Calculated properties

When Li2P3 in C2/m, #12 (at 3 GPa) is calculated with PBE+D3(BJ), the longest Li bond length in the first coordination shell is 2.475 Å and the volumetric strain is -5.869 %.
When RuIn3 in P42/mnm (+1.5% uniaxial strain along [110]) is calculated with GGA-PBE (remark: doubtful: the gap is so narrow that the bands may be inverted), the harmonic mean of the directional hole effective masses is 0.255 m_e.
When a two-dimensional (2D) nanosheet of MoS2 is calculated with r²SCAN, the E_vac − E_F is 5.98 eV.
When TaMo7 in C2/m, #12 is calculated with PET-OMAD-S (machine-learned potential), the atomic volume is 15.6 A^3/atom.